Simulation summary

Calculations on ZnSiO3 (R3c, no. 161) with SevenNet-l3i5 (machine-learned potential) yield an isotropic shear modulus μ (Hill approximation) of 123.8 GPa, a Hill-averaged Young's modulus of 314.7 GPa, a C11 of 466.3 GPa, a C12 of 194.4 GPa, a C13 of 115.7 GPa and a C33 of 333.4 GPa.